DFT results

r2SCAN+rVV10 predicts that BiRh<sub>2</sub>Sb (Pmn2<sub>1</sub>, no. 31) has a B<sub>0</sub> of 139 GPa.